r2SCAN run on BaCaSr2Zn2Bi4 (Cm) finished: mixing energy relative to BaSrZnBi2 and CaSrZnBi2 in the Cmc21 structure = 4.176 meV per atom